CdLuCsTe3 in Cmcm by r²SCAN+rVV10 → formation energy per atom -1.24 eV atom⁻¹
Rb2Na2CdBi2 in R-3m by PBE → signed distance to the hull of all other phases (positive above) 59 meV/atom, density of states at the Fermi level 0.017 per eV per atom